{"formula": "TaWO4", "sg": "Pmn2_1, no. 31", "xc": "SCAN", "remark": "doubtful: it includes the strain energy of another functional's geometry", "energy of formation [eV per atom]": -2.37}
{"formula": "GaAl3B2N6", "sg": "P3m1, no. 156", "xc": "DFT-r2SCAN", "energy of formation [eV per atom]": -1.09}
{"formula": "Cu2Te", "sg": "C2/m", "xc": "r2SCAN+D3(BJ)", "volume [Å³ per atom]": 18.4}
{"formula": "Fe3PtNi4", "sg": "C2/m, no. 12", "case": "ε_biax = -4.5% in the (010) plane", "xc": "TM", "net moment [μB per atom]": 1.41}
{"formula": "C7H5P", "sg": "Pc, no. 7", "case": "-0.5% axial strain in the [010] direction", "xc": "r2SCAN+D3(BJ)", "remark": "doubtful", "hole mass (harmonic mean over directions) [m_e]": 2.693}
{"formula": "AgIn8", "sg": "I4/mmm, no. 139", "case": "pressurized to 4 GPa", "xc": "DFT-PBEsol", "calculated band gap [eV]": 0.00}
{"formula": "VFe4AlSi2", "sg": "R-3m, no. 166", "case": "R-3m chemical order, 50% hetero-pairs", "xc": "MACE-MPA-0 (machine-learned potential)", "bulk modulus [GPa]": 261}
{"formula": "HfZr3Co4Ni4In4", "sg": "P-43m, no. 215", "xc": "mBEEF", "remark": "doubtful: it includes the strain energy of another functional's geometry", "energy of formation [eV per atom]": -0.49}
{"formula": "Nb11W", "sg": "Cmmm, no. 65", "xc": "HSE12s", "volume [Å³ per atom]": 17.6}
{"formula": "SrSbO3", "sg": "C2/m, no. 12", "xc": "DFT (LDA)", "hole mass (harmonic mean over directions) [m_e]": 0.908}
{"formula": "Fe4CoMn3B4", "sg": "Amm2, no. 38", "xc": "PET-OMat-S (machine-learned potential)", "energy of formation [eV per atom]": -0.32}
{"formula": "Ge2CdBi2", "sg": "I4/mmm", "xc": "DFT-HSE06", "energy of formation [eV per atom]": 0.27}
{"formula": "GeTeF6", "sg": "R-3, no. 148", "case": "pressurized to 10 GPa", "xc": "DFT (LDA)", "volume [Å³ per atom]": 12.6}
{"formula": "La3LuSc2O9", "sg": "P3m1, no. 156", "case": "under biaxial strain of -3% in the (0001) plane, other dimensions fixed", "xc": "HSE06+BSE", "refractive index at 589 nm with excitons": 2.199}
{"formula": "In5GaN5As", "sg": "Cm, no. 8", "xc": "DFT (LDA)", "density of states within about 0.4 eV of the Fermi level [states/eV per atom]": 0.072}
{"formula": "Ba2OsP2", "sg": "I4/mmm", "xc": "DFT-r2SCAN", "calculated band gap [eV]": 0.00}